Simulation summary

Zn3V2O8 in Cmce, Ti substituting for V, 1 in 4
functional: DFT (r2SCAN)
remark: doubtful: the moment doesn't fit the electron count, so bands are partly filled on this k-mesh
total spin moment ms of the cell: 0.891 μB
maximum spin magnetic moment on a single atom: 0.114 μB

PNO in I212121, Si substituting for P, 1 in 12
functional: vdW-DF-C09
total spin moment ms of the cell: 1 μB
maximum spin magnetic moment on a single atom: 0.319 μB

CaTi2O4-type iron(II,III) oxide, P at the O position (site 2 of 3), 1 in 24
functional: HISS
total spin moment ms of the cell: 7 μB
maximum spin magnetic moment on a single atom: 4.169 μB

trigonal NaSrLaF6 in P3, no. 143, O at the F position (next to 8 F, 1 La, 1 Na and 2 Sr), 8.33% O
functional: r²SCAN+D3(BJ)-ATM
total spin moment ms of the cell: 1 μB
maximum spin magnetic moment on a single atom: 0.908 μB

orthorhombic GeGa2O4 in Ama2, no. 40, Sn at the Ga position, 1 in 12
functional: SOGGA
total spin moment ms of the cell: 0.999 μB
maximum spin magnetic moment on a single atom: 0.270 μB

YCuSnS3 in Ama2, Co substituting for Cu, 1 in 6
functional: DFT (r2SCAN)
total spin moment ms of the cell: 2 μB
maximum spin magnetic moment on a single atom: 1.798 μB

stannite-type Cu2HgSnSe4, Be at the Sn position, 1 in 4
functional: r²SCANh
remark: doubtful
total spin moment ms of the cell: 0.243 μB
maximum spin magnetic moment on a single atom: 0.015 μB

scheelite-type BaWO4 in I41/a, Rb substituting for Ba, 1 in 4
functional: EV93
total spin moment ms of the cell: 0.998 μB
maximum spin magnetic moment on a single atom: 0.084 μB

tetragonal Fe2Pt9Ag in P4/mmm, no. 123, neutral Ag vacancy, 48-atom cell
functional: DFT (r2SCAN)
remark: doubtful
total spin moment ms of the cell: 37.71 μB

Cs2PtHgBr6 in I4/mmm, neutral Br vacancy (next to 1 Pt), 30-atom cell
functional: DFT (r2SCAN)
total spin moment ms of the cell: 1 μB
maximum spin magnetic moment on a single atom: 0.411 μB

tetragonal ordered BaZr0.5Ti0.5N2 in P4mm, no. 99, neutral Ba vacancy (14-fold site), 32-atom cell
functional: DFT (r2SCAN)
remark: doubtful: the moment doesn't fit the electron count, so bands are partly filled on this k-mesh
total spin moment ms of the cell: 1.302 μB
maximum spin magnetic moment on a single atom: 0.117 μB

tetragonal HfMoO4 in I41/amd, no. 141, neutral Xe in an interstitial position, 24-atom cell
functional: DFT-PBEsol
total spin moment ms of the cell: 3.914 μB
maximum spin magnetic moment on a single atom: 0.953 μB